crystal, space group, system, theory, result
RhSn5U, P4/mmm, -, r2SCAN, magnetic moment 0.39 μB per atom
AgAu4In6La2Y4Zn, Imm2, -, HSE06, formation energy -0.74 eV per atom
Ca2O7Ta2, P2_1, -, LDA, calculated smallest direct gap 3.457 eV
Ga2In3P5, P4/mmm, -, HSE06, density of states within about 0.2 eV of the Fermi level 0.272 states/eV per atom
Pd2Se3, R-3m, at 2 gigapascals, optB88-vdW, calculated band gap 0.00 eV
1T-Se2Zr, P-3m1, at 0.5 gigapascals, r²SCAN+D3(BJ), volume 25.1 Å³ per atom
I6MnNa2, Fm-3m, -, HSE06, calculated band gap 0.00 eV
Zr3Ir2RhAl3, P-62m, -, r2SCAN, lattice constant a 7.179 Å; lattice constant c 3.478 Å; density 9.007 g/cm³; mean distance to the nearest neighbour 2.656 Å